Computed values

Task: estimate the SevenNet-l3i5 (machine-learned potential) result for RhCo (P-6m2) (-2.4% biaxial strain in the (10-10) plane).
Answer: energy relative to the unstrained cell 15.66 meV/atom and mean in-plane stress, positive in tension -8.711 GPa

Task: estimate the PET-OMat-S (machine-learned potential) result for tetragonal hafnia (+1% uniaxial strain along [001]).
Answer: energy relative to the unstrained cell 0.916 meV/atom and uniaxial stress, positive in tension 2.512 GPa

Q: What does DFT (LDA) give for Mo2S2SeTe (P3m1, no. 156) (-3% biaxial strain in the (0001) plane, other dimensions held)?
A: The energy relative to the unstrained cell is 29.33 meV/atom and the mean in-plane stress, positive in tension is -8.594 GPa.

Q: What does PET-OMAD-S (machine-learned potential) give for MgCu2-type CaAl2 (+3% biaxial strain in the (001) plane)?
A: The energy relative to the unstrained cell is 12.27 meV/atom and the mean in-plane stress, positive in tension is 2.025 GPa.

Q: What does Stillinger-Weber (force field) give for 10H-zinc sulphide (+2% biaxial strain in the (10-10) plane)?
A: The energy relative to the unstrained cell is 4.452 meV/atom and the mean in-plane stress, positive in tension is 1.802 GPa.

Task: estimate the GFN1-xTB (tight binding) result for a 2D sheet of Ti2S3Se (+2% uniaxial strain along a shortest lattice vector, other dimensions held).
Answer: energy relative to the unstrained cell 2.266 meV/atom and uniaxial stress, positive in tension 1.061 N/m

Task: estimate the GFN1-xTB (tight binding) result for NaCl-type gallium(III) nitride (-4.5% biaxial strain in the (001) plane).
Answer: energy relative to the unstrained cell 37.29 meV/atom and mean in-plane stress, positive in tension -13.24 GPa

Task: estimate the DFT (PBEsol) result for MoAg (P4/mmm) (+2.4% biaxial strain in the (001) plane) (remark: doubtful).
Answer: energy relative to the unstrained cell 18.50 meV/atom

Q: What does MACE-MPA-0 (machine-learned potential) give for InGaAlP3 (Imm2, no. 44) (+2% biaxial strain in the (001) plane, other dimensions held)?
A: The energy relative to the unstrained cell is 10.02 meV/atom and the mean in-plane stress, positive in tension is 3.387 GPa.

Q: What does SevenNet-l3i5 (machine-learned potential) give for Li2FeNi3O8 (R-3m, no. 166) (+1.5% biaxial strain in the (0001) plane)?
A: The energy relative to the unstrained cell is 2.613 meV/atom and the mean in-plane stress, positive in tension is 2.798 GPa.

Q: What does DFT (LDA) give for Te2As2S (C2/m, no. 12) (-1.2% biaxial strain in the (100) plane)?
A: The energy relative to the unstrained cell is 2.425 meV/atom and the mean in-plane stress, positive in tension is -1.338 GPa.

Task: estimate the PET-OMAD-S (machine-learned potential) result for Mg3Zn3SSe5 (Cm) (+1.5% biaxial strain in the (001) plane).
Answer: energy relative to the unstrained cell 3.268 meV/atom and mean in-plane stress, positive in tension 1.437 GPa